Task: estimate the SevenNet-0 (machine-learned potential) result for a (11-20) slab of trigonal RhCo$_{2}$Ni (space group No. 156) (5.1 Å film).
Answer: surface energy 2.17 J/m²

Q: What does DFT-r2SCAN give for the point defect V$_\text{C}$[0] in tetragonal Hf$_{2}$TiInC (space group No. 123) (30-atom cell)?
A: The mean outward shift of the defect site's first shell of neighbours is -0.043 Å and the largest shift of a host atom is 0.079 Å.

Q: What does DD-r²SCANH give for monoclinic AlBrI$_{2}$ (space group No. 8)?
A: The computed widest gap near the Fermi level is 4.582 eV and the computed gap between filled and empty levels is 4.582 eV.

Q: What does r²SCAN+rVV10 give for rhombohedral chromium trichloride (space group No. 148) (remark: doubtful)?
A: The electron effective mass is 2.65 electron masses.

Task: estimate the MS-PBEl result for a (10-11) slab of rhombohedral Pd$_{2}$AuSn$_{4}$ (space group No. 166) (11.2 Å film) (remark: doubtful).
Answer: work function 4.25 eV

Q: What does BLYP give for cubic FeIr$_{3}$ (space group No. 221) (remark: doubtful)?
A: The largest spin moment on one atom is 2.452 μB.

Task: estimate the DFT-HSE06 result for the point defect V$_\text{Zn}$[0] in tetragonal Sc$_{4}$Ni$_{5}$Zn (space group No. 123) (40-atom cell).
Answer: density of states within about 0.4 eV of the Fermi level 0.471 states/eV per atom

Q: What does AM05 give for Li substituting for Ti in TiCr2 (space group Fd-3m) (1 in 8)?
A: The density of states within about 0.4 eV of the Fermi level is 0.919 states/eV per atom.

Q: What does r²SCAN+rVV10 give for AsP3 (space group R3)?
A: The computed widest gap near the Fermi level is 1.173 eV and the computed gap between filled and empty levels is 1.173 eV.

Q: What does DFT-r2SCAN give for the point defect Sn$_\text{i}$[0] in tetragonal Y$_{3}$Pt$_{12}$Sn (space group No. 123) (32-atom cell, from the pure elements) (remark: doubtful)?
A: The formation energy is 2.62 eV.

Q: What does HSE12 give for tetragonal Li$_{2}$AlGaSe$_{4}$ (space group No. 111)?
A: The computed band gap is 2.91 eV.

Task: estimate the r²SCAN+rVV10 result for orthorhombic Fe$_{2}$NiPt$_{4}$In (space group No. 69).
Answer: density of states within about 0.4 eV of the Fermi level 0.572 states/eV per atom, spin polarisation near the Fermi level -49.61 % and largest spin moment on one atom 3.395 μB